Formula  System  Theory  Remark  Energy difference ΔE relative to the polar phase [meV per 4-atom cell]
monolayer of SnS-type Pb₂SeTe whose upper sublayer holds Pb and Se and whose lower sublayer holds Pb and Te  zero-polarization structure, full cell relaxation  DFT (LDA)  not checked against measurements; it has no polar well  0.02
SnS-type Janus monolayer SnGeSe₂ having Ge–Se atoms on the top face and Sn–Se atoms on the bottom face  in a form that is relaxed from a start with the two planes slid opposite ways, and the metals close together between the chalcogens, on the polar form's lattice  r²SCAN+rVV10  not checked against measurements  12.07